DFT results

When YSc6InN8 in C2/m (+2.4% uniaxial strain along [001]) is calculated with DFT-PBE, the effective mass of electrons is 0.29 m₀.